Calculated properties

Within r²SCAN, decohesion between adjacent (111) planes in MgO [Fm-3m] (remark: this method missed its lab check; may depend on the slab's thickness; leaves out plastic flow and lattice trapping) is found to have a minimum Griffith mode-I fracture toughness over crack-front directions of 1.33 MPa m^0.5 and a mode I critical stress intensity factor from the Griffith criterion, maximized over crack-front directions of 1.34 MPa m^0.5. the reaction CH3C(CH)O* → CH3CO* + CH* on Pt(111) was studied in RPBE//rev-vdW-DF2, where its activation energy (Ea) relative to the adsorbed reactant state equals 1.00 eV. Within r²SCAN on r²SCAN+rVV10 geometries, a surface Cu atom (bonded to O, and to Cl of the adsorbate; 0.6 Å below the adsorbate-free surface's top heavy atom) beside reacted SiH2Cl2 (split into ClH2Si (on Cu and O) and Cl (on Cu)) on Cu2O(111) (clean surface) (0.81 nm⁻² coverage) (remark: another termination may be more stable; the surface is metastable, as it has a lower form; includes a rearrangement of the slab; other products may be lower) is found to have a Bader effective charge of copper in the ground state of 0.50 e and a Bader charge on Cu in the core-hole state, including the charge of the hole of 1.05 e. Within rev-vdW-DF2, the carbon-depositing step CHC* → CH* + C* on the (100) face of rhodium is found to have a breaking C–C bond length in the transition state of 1.92 Å, an imaginary frequency of the transition state (magnitude, rigid slab) of 327 cm-1, a net atomic Bader charges summed over the adsorbate in the transition state of -0.63 e and a zero-point energy contribution to the forward activation barrier of -0.05 eV. Within r²SCAN+rVV10 with HSE06 band edges, lithium replacing molybdenum (Li_Mo) in 2H-MoTe2 [P6_3/mmc] (remark: not converged with the cell's size; a charge may not be stable) is found to have a transition level ε(+/0) measured from the VBM of 0.04 eV and a transition level ε(+/0) measured down from the CBM of 1.15 eV. Within rev-vdW-DF2//r²SCAN+rVV10, hexafluoroacetylacetone (enol) adsorbed on bare bixbyite In2O3(111) (non-dissociative adsorption, θ = 0.56 nm⁻²) (remark: not checked against measurements) is found to have an E_ads (negative for stable adsorption) of -1.73 eV. Within r²SCAN on HSE06 geometries, indium on the phosphorus site (In_P) in zinc-blende InP (charge 0, spin 1, about C3v symmetry, nucleus: P with 4 In at 2.56 to 2.57 Å, 4.19 Å from the atom with the most spin, mean of 6 alike) (remark: the isotropic part lacks core polarization) is found to have an A_iso(³¹P) of 46.3 MHz and a ³¹P anisotropic hyperfine coupling constant b (A∥ = a + 2b) of 12.1 MHz. perovskite BaTiO3 with 3 Nd for Ba and 3 Al for Ti in 8 formula units (one quasi-random cell, stress-free, space group P1, pseudocubic axes a ≤ b ≤ c) was studied in LDA (remark: not checked against measurements), where its unit-cell dimension a equals 3.854 Å, its unit-cell dimension b equals 3.864 Å, its cell parameter along the c axis equals 3.870 Å, its V/Z equals 57.62 Å^3, its mean bridging-anion bond angle between neighbouring octahedra equals 172.5 deg and its largest deviation of α, β or γ from 90° equals 0.1 deg. SrO-terminated tetragonal SrTiO3 (001), originally clean, after adsorbing 5.0 HF per square nanometre (1.21 nm² supercell) was studied in HSE06//r²SCAN+rVV10 (remark: a rebuilt layer, which a real surface needn't reach), where its change in the vacuum level from the unmodified surface, with potentials aligned deep in the slab equals 2.66 eV. the gas-phase proton-transfer reaction TiF4 + CH3CH2OH → Ti(CH3CH2O)F3 + HF was studied in transition-state theory with Eckart tunneling on ωB97M-V//ωB97X-D3(BJ) (remark: this method missed its lab check on rates), where its log10 of the per-collision reaction probability at 100 °C in the high-pressure limit equals -7.2, its log10 of the per-collision reaction probability at 200 °C in the high-pressure limit equals -6.8, its log10 of the per-collision reaction probability at 300 °C in the high-pressure limit equals -6.5 and its log10 of the per-collision reaction probability at 400 °C in the high-pressure limit equals -6.3. gaseous TeH(iPr) (name: hydrido(isopropyl)tellurium) was studied in binary-encounter-Bethe (BEB) theory on G0W0 levels//ωB97X-D3(BJ) (remark: not checked against measurements), where its 70 eV total electron ionisation (EI) cross-section equals 15.0 Å², its 100 eV total electron ionisation (EI) cross-section equals 14.0 Å², its 200 eV total electron ionisation (EI) cross-section equals 10.6 Å², its 500 eV total electron ionisation (EI) cross-section equals 5.97 Å² and its 1000 eV total electron ionisation (EI) cross-section equals 3.56 Å². The recoil ejection of NH2 from the surface of NH2/H-terminated AlN(10-10) surface, with one NH2 atop every topmost Al and one H atop every topmost N (individual trajectory after a 5.448 eV surface-normal kick toward the vacuum on NH2 as a whole, linked to the slab by 1 N–Al bond, its N located 0.77 Å below the uppermost atom, 0.93 nm² cell at 0 K) was studied in r²SCAN molecular dynamics, where its outward z-displacement of NH2 at time 6.89 fs equals 0.53 Å, its outward z-displacement of NH2 at time 14.95 fs equals 1.04 Å, its outward z-displacement of NH2 at time 25.42 fs equals 1.55 Å, its outward z-displacement of NH2 at time 38.92 fs equals 2.04 Å, its outward z-displacement of NH2 at time 55.42 fs equals 2.53 Å and its outward z-displacement of NH2 at time 73.42 fs equals 3.01 Å. Within rev-vdW-DF2, Ni(dmap)2 adsorbed on Ni/Si-terminated NiSi(111) precovered with 2.6 H per nm² (1.54 nm² cell, dmap: 1-dimethylamino-2-propoxide) is found to have a net Bader charge of the adsorbate of -1.58 e, a work function change upon adsorption, ΔΦ of -1.30 eV and a top harmonic vibrational frequency of the adsorbed species of 3069 cm-1. An added O atom (bonded to 1 H at 0.99 Å and 1 Si at 1.64 Å with an angle of 115°; 0.8 Å into the amorphous HfO2 from the interface) at a Si dangling bond (backed by three Si) with added OH (charge 0; 0.5 Å into the amorphous HfO2 from the interface) in a stack of HfO2-covered Si(001) was studied in r²SCAN ΔSCF on HSE06 geometries (remark: atoms' shifts narrowly missed their lab check; one small model of the interface), where its O 1s XPS peak shift toward higher binding energy from the average position inside the amorphous HfO2 before the defect is introduced equals 0.78 eV. Within HISS, H_i near SiO2 on polar-face 4H-SiC (model 3) (4.9 Å into the 4H-SiC from interface 1, the Si face, (0001), of 4H-SiC against SiO2, bonded to 1 C + 1 Si at charge +1, bonded to 3 Si at charge -1, Fermi level at the VBM of 4H-SiC, against H2 molecules) (remark: one site in one model; not checked against measurements) is found to have a formation energy (q = +1) of 0.30 eV, a formation energy (q = 0) of 3.14 eV and a formation energy (q = -1) of 4.67 eV. Within r²SCAN, F on O's site next to Fe on Ga's site in β-Ga2O3 [C2/m] (in its lowest form at each charge) (remark: not checked against measurements) is found to have a defect relaxation volume for q = 0 of 5.1 Å^3.